Computed values

crystal  symmetry  case  functional  remark  static permittivity
monoclinic Bi<sub>3</sub>SbO<sub>2</sub>Te<sub>4</sub>  Cm  using the Bi<sub>3</sub>SbO<sub>2</sub>Se<sub>4</sub> cell parameters  r2SCAN meta-GGA  doubtful  53